First-principles data

MoWO5 in Cmcm
functional: DFT-PBE
remark: doubtful: it includes the strain energy of another functional's geometry
energy per atom referenced to the I4mm atomic arrangement: -4.623 meV/atom

Au1 K1 Li2 O2 in P1, #1
functional: DFT-PBE
energy per atom referenced to the I4mm atomic arrangement: 28.29 meV/atom